Simulation summary

Within DFT-PBEsol, Ba₄TeS₃ [Pm-3m, cubic] is found to have a transverse sound velocity v_t of the polycrystalline aggregate of 2.239 km s⁻¹ and an elastic-constant Debye temperature T_D of 227.6 K.

CuAu-ordered InGaSb2 [P-4m2] was studied in PET-OMAD-S (machine-learned potential), where its transverse sound velocity v_t of the polycrystalline aggregate equals 2.001 km s⁻¹ and its elastic-constant Debye temperature T_D equals 210.0 K.

Within DFT-PBEsol, wurtzite AlP is found to have a transverse sound velocity v_t of the polycrystalline aggregate of 4.330 km s⁻¹ and an elastic-constant Debye temperature T_D of 525.3 K. When AlP (F-43m) is measured, the Debye temperature is 687 K (300 K).

K₄Mg₄Sb₃P [I4mm, tetragonal] was studied in DFT-PBEsol, where its transverse sound velocity v_t of the polycrystalline aggregate equals 2.288 km s⁻¹ and its elastic-constant Debye temperature T_D equals 243.6 K.

Within DFT-PBEsol, ZnCd3Te4 [P-43m] is found to have a transverse sound velocity v_t of the polycrystalline aggregate of 1.655 km s⁻¹ and an elastic-constant Debye temperature T_D of 173.1 K.

ScIn₃N₄ [Pm-3m, cubic] was studied in DFT-PBEsol, where its transverse sound velocity v_t of the polycrystalline aggregate equals 3.798 km s⁻¹ and its elastic-constant Debye temperature T_D equals 544.5 K.

CuAu-ordered Ga2PAs [P-4m2] (+1.5% biaxial strain in the (001) plane) was studied in DFT-PBEsol, where its transverse sound velocity v_t of the polycrystalline aggregate equals 3.161 km s⁻¹ and its elastic-constant Debye temperature T_D equals 374.0 K.

Cu₄I₃Cl [P-43m, cubic] was studied in PET-OMAD-S (machine-learned potential), where its transverse sound velocity v_t of the polycrystalline aggregate equals 1.681 km s⁻¹ and its elastic-constant Debye temperature T_D equals 194.4 K.

SrCa₃Te₄ [Pm-3m, cubic] was studied in PET-OMAD-S (machine-learned potential), where its transverse sound velocity v_t of the polycrystalline aggregate equals 2.261 km s⁻¹ and its elastic-constant Debye temperature T_D equals 233.5 K.

Ba₂SeS [P4/mmm, tetragonal] was studied in DFT-PBEsol, where its transverse sound velocity v_t of the polycrystalline aggregate equals 2.261 km s⁻¹ and its elastic-constant Debye temperature T_D equals 231.9 K.

Within DFT-PBEsol, GaAlN₂ [P4/mmm, tetragonal] ((001) biaxial strain, ε = +2.4%) is found to have a transverse sound velocity v_t of the polycrystalline aggregate of 5.427 km s⁻¹ and an elastic-constant Debye temperature T_D of 853.4 K.

Within DFT-PBEsol, Mg₄Ag₃PdSb₄ [P-43m, cubic] is found to have a transverse sound velocity v_t of the polycrystalline aggregate of 2.114 km s⁻¹ and an elastic-constant Debye temperature T_D of 251.8 K.